First-principles data

## Ni-Co-Pd-Pt compound Ni$_{4}$Co$_{8}$Pd$_{3}$Pt (space group P3m1)
PBEsol results
bulk modulus B: 227 GPa

## palladium carbide (Pd$_{3}$C) (space group P6$_{3}$22)
r2SCAN results
bulk modulus B: 193 GPa

## Zr4Ta4Rh (space group I4/mmm)
PET-OMat-S (machine-learned potential) results
bulk modulus B: 134 GPa

## Ta2NbSi2 (space group P4/mbm)
PBEsol results
bulk modulus B: 217 GPa

## Pt-Cu compound PtCu$_{6}$ (space group R-3)
EAM (force field) results
bulk modulus B: 145 GPa

## cesium copper silver oxide (Cs$_{2}$CuAgO$_{2}$) (space group Fmmm)
PBEsol results
bulk modulus B: 26 GPa

## Cs$_{2}$Rh$_{2}$SeS$_{3}$ (space group Cm)
PBEsol results
bulk modulus B: 67 GPa

## Pd-Pt-In compound PdPtIn$_{2}$ (space group P4/mmm)
r2SCAN results
bulk modulus B: 147 GPa

## La-In-Al compound LaInAl (space group P-6m2)
PBEsol results
bulk modulus B: 63 GPa

## Sr$_{4}$Al$_{2}$Ge$_{2}$AsP (space group Pm)
PBEsol results
bulk modulus B: 34 GPa

## SrAg3Al2 (space group P6/mmm)
PET-OMAD-S (machine-learned potential) results
bulk modulus B: 71 GPa

## Ag-Au-Cu compound Ag$_{5}$AuCu$_{10}$ (space group Immm)
PET-MAD-S 1.6 (machine-learned potential) results
bulk modulus B: 119 GPa

## SrCa$_{3}$Pt$_{2}$Cu$_{2}$Al$_{8}$ (space group Cm)
PET-OMat-S (machine-learned potential) results
bulk modulus B: 59 GPa

## La6IrTe2 (space group P-62m)
HSE06 results
bulk modulus B: 52 GPa

## platinum palladium antimonide (Pt$_{4}$Pd$_{3}$Sb) (space group I4/mmm)
PBEsol results
bulk modulus B: 225 GPa

## Sc4CoCu3 (space group P4/mmm)
r2SCAN results
bulk modulus B: 96 GPa

## Fe-Co-Ni compound Fe$_{4}$CoNi$_{11}$ (space group P4/mmm)
PBEsol results
bulk modulus B: 229 GPa

## P4SeS5 (space group P1)
PET-OMat-S+D3(BJ) (machine-learned potential) results
bulk modulus B: 18 GPa

## cubic perovskite BaZrO$_{3}$
PBEsol results
bulk modulus B: 163 GPa

## lithium ruthenium oxide (LiRuO$_{3}$) (space group C2/m)
MACE-MPA-0 (machine-learned potential) results
bulk modulus B: 69 GPa

## AlSiO$_{3}$ (space group P-31m)
HSE06 results
bulk modulus B: 168 GPa

## Sr-Ag-Ga-Al compound Sr$_{2}$Ag$_{3}$GaAl$_{4}$ (space group P-4m2)
HSE06 results
bulk modulus B: 60 GPa

## vanadium ruthenium gallium silicide (V$_{4}$Ru$_{8}$Ga$_{3}$Si) (space group Pmmm)
MACE-MPA-0 (machine-learned potential) results
bulk modulus B: 254 GPa

## Tl2HgBr4 (space group C2/m)
PET-MAD-S 1.6 (machine-learned potential) results
bulk modulus B: 11 GPa